First-principles data

formula  system  theory  remark  result
the gas-phase reaction ZrF4 + NH3 → ZrF3(NH2) + HF  -  PBE0-D3(BJ)  not checked against measurements  entropy of reaction at 298 K and 1 bar 27 J/(mol K)
RuO(OH)* fragmentation step giving RuO* + OH* on a RuAl(110) slab with an Al/Ru mixed termination  -  harmonic transition-state theory on RPBE//rev-vdW-DF2  -  log₁₀ of the forward rate constant kf (s⁻¹) at 200 °C 6.6; log₁₀ of the forward rate constant kf (s⁻¹) at 300 °C 7.7; log₁₀ of the forward rate constant kf (s⁻¹) at 400 °C 8.5; log10 of the backward rate constant in site⁻¹ s⁻¹ at 300 °C and unit coverages 6.3
o-phase Hf0.5Zr0.5O2 MIM stack (TiN(111) electrodes, O excess of 5.6 atoms nm⁻²)  added N atom (bonded to 2 Hf at 2.01 to 2.08 Å and 2 Zr at 2.07 to 2.40 Å; 4.0 Å into the orthorhombic Hf0.5Zr0.5O2 from the electrode's outer plane that the polarization points towards) at N on O's site (4.0 Å into the orthorhombic Hf0.5Zr0.5O2 from the electrode's outer plane that the polarization points towards) in a stack  LAK ΔSCF on r2SCAN geometries  atoms' shifts narrowly missed their lab check; one small model of the interface; the oxide has a head-to-head domain wall  N 1s BE (vs. EF, calibrated to one measured line) 396.66 eV; N 1s core-electron binding energy (CEBE) minus its mean inside the electrode without the defect -0.24 eV
a single F adatom on monolayer MoTe2  -  r2SCAN+rVV10  -  nearest-neighbor Te distance at the lowest-energy site 2.07 angstrom; Δz from the clean surface's topmost atom, at the most stable binding site 1.66 angstrom; Bader charge at the lowest-energy site -0.71 e; absolute Hirshfeld spin moment of the adatom at its most stable site 0.13 Bohr magnetons
bare MgO(100)  ligand transfer O* + TiF4 → O-TiF3* + F*, which hands F to a top Mg atom (originally bonded to 5 O), 1.41 nm² cell  RPBE//r2SCAN+rVV10  not checked against measurements; a higher saddle may lie on the way; the saddle may be that of another motion  intrinsic barrier from the adsorbed state 1.58 eV; transition-state energy relative to the separated reactants 0.76 eV; reverse activation energy 0.01 eV
vapor-phase conversion of HfF4 and GeH3 into HfF3 and GeH3F by an abstraction mechanism  -  ωB97M-V//ωB97X-D3(BJ)  -  Eckart tunneling correction factor for the highest transition state at 100 °C 1; Eckart tunneling correction factor for the highest transition state at 200 °C 1; Eckart tunneling correction factor for the highest transition state at 300 °C 1; Eckart tunneling correction factor for the highest transition state at 400 °C 1
reaction Ru(PhEt)(chd)* → Ru(cyclo[C(CH2CH2)CHCHCHCHCH])(chd)* + H* on Ru(10-15) precovered with 1.2 PhEt per nm²  1.69 nm² cell, PhEt: ethylbenzene, chd: 1,3-cyclohexadiene  rev-vdW-DF2  this method missed its lab check on clean surfaces' barriers; an adsorbate's ring lies on the surface, and has nearly left its metal  activation energy from the adsorbed reactant 0.98 eV
amorphous In-Ga-Zn oxide (In:Ga:Zn = 3:2:1)  Ga atom (bonded to 4 O; to 5 O without the defect; 3.28 Å from the defect) at interstitial H (charge -1; as a hydroxyl; nearest metals Zn at 2.2 Å, Zn at 2.4 Å, Zn at 2.5 Å, In at 3.0 Å and In at 3.1 Å)  r2SCAN meta-GGA  such values missed their lab check; a learned potential made the glass; the structure isn't a minimum in HSE06; it may ionize in a larger cell; metals trap two of the electrons, and in HSE06 such forms are almost never as stable as charge +1  ⁷¹Ga NMR quadrupolar coupling parameter C_Q 23.6 MHz; η (EFG) 0.85